Calculated properties

Within PBEsol, ordered Sc0.5In0.5N (space group R-3m, no. 166) ((10-10) in-plane biaxial strain of -2.4%) is found to have a strain normal to the (10-10) plane of 1.463 %.